Simulation summary

N12 run on WMo₂Ge₄Si₂ [Fmm2, orthorhombic] (remark: doubtful: it includes the strain energy of another functional's geometry) finished: formation energy = -0.4 eV per atom
HISS+SOC run on Sc₃PTe [P2₁/m, monoclinic] finished: DOS within ~0.2 eV of EF = 0.540 states/eV per atom
optB88-vdW run on Mg₂Pb₅Se₇ [P1̄, triclinic], neutral Mg interstitial (Mgᵢ), relative to the pure elements, supercell of 28 atoms (remark: doubtful: it includes the strain energy of another functional's geometry) finished: energy of formation = 1.0 eV
hybrid DFT (HSE06) run on RuIrCo₃ [Imm2, orthorhombic], (010) surface plane, film 3.5 angstroms in thickness (remark: doubtful: the cells may be in different spin or electronic states, so their differences needn't come from the stated change) finished: DOS within ~0.2 eV of EF = 0.433 states/eV per atom, degree of spin polarisation around EF = 2.44 %, largest local magnetic moment (spin contribution) = 2.149 Bohr magnetons
PBEsol+DMFT run on L12 CrPt3 [Pm-3m], Pd substituting for Cr, 25% Pd finished: largest local d moment surviving at long times in the paramagnet = 3.439 Bohr magnetons, maximum short-time (τ = 0) d-shell moment = 3.704 Bohr magnetons
hybrid DFT (HSE06) run on fluorite-type PtSn2 [Fm-3m], Be substituting for Pt, 1 in 8 finished: DOS within ~0.4 eV of EF = 0.289 states/eV per atom
DFT-PBEsol run on PtV₂S₆, two-dimensional structure finished: DOS within ~0.4 eV of EF = 0.226 states/eV per atom
DFT (r2SCAN) run on VIr₂ [I4₁/amd, tetragonal], (101) surface plane, film 7.4 angstroms in thickness finished: net magnetization = 0.1 Bohr magnetons per atom
DFT-PBEsol run on SrAgVTe₃ [P2₁/m, monoclinic], (010) surface plane, film 6.3 angstroms in thickness finished: calculated band gap = 0.0 eV
HISS run on Sr2MnTeO6 [I4/m] (remark: not the ground state) finished: largest local magnetic moment (spin contribution) = 4.412 Bohr magnetons
DFT-PBEsol run on Zr₃Co₂Cu [P4/mmm, tetragonal], (110) surface plane, film 6.7 angstroms in thickness finished: vacuum work function = 3.8 eV
DFT (r2SCAN) run on CrRh [P4/mmm, tetragonal], (110) surface plane, film 7.4 angstroms in thickness finished: DOS within ~0.2 eV of EF = 1.152 states/eV per atom, degree of spin polarisation around EF = 55.82 %, largest local magnetic moment (spin contribution) = 3.655 Bohr magnetons